* Si(001)-(2×1):H at an in-plane strain of +1.5%, reaction Ge2H6(g) + H* → GeH3* + GeH4(g) (exchange with a surface group; the molecule's Ge atom gives one of its own H atoms to the leaving group, and takes the surface's) at a surface Si atom, surface cell area 2.44 nm²: transition-state theory on ωB97M-V//r²SCAN+rVV10 with a CCSD(T) cluster correction (remark: not checked against measurements) base-10 logarithm of the per-site rate (s⁻¹, per free site) of barrier crossing from the gas at 1 Torr and 400 °C -7.1, base-10 logarithm of the per-site rate (s⁻¹, per free site) of barrier crossing from the gas at 1 Torr and 600 °C -4.6, base-10 logarithm of the per-site rate (s⁻¹, per free site) of barrier crossing from the gas at 1 Torr and 800 °C -3.0, base-10 logarithm of the per-site rate (s⁻¹, per free site) of barrier crossing from the gas at 1 Torr and 1000 °C -1.9, log10(k/s⁻¹) from the adsorbed state at 400 °C 0.4, log10(k/s⁻¹) from the adsorbed state at 600 °C 3.5